DFT (r2SCAN) run on HgZnSSe (#156), under biaxial strain of +2% in the (0001) plane finished: energy relative to the unstrained cell = 5.557 meV/atom, mean in-plane stress, positive in tension = 1.800 GPa
hybrid DFT (HSE06) run on HfZrRh4 (#216) finished: computed band gap = 0.00 eV
DFT (r2SCAN) run on WCoGe (#186) finished: formation energy = 0.16 eV per atom
DFT (r2SCAN) run on InAl3SbAs3 (P3m1), +1.5% biaxial strain in the (10-10) plane finished: lowest optical phonon at the zone centre (negative if imaginary) = 41.85 cm⁻¹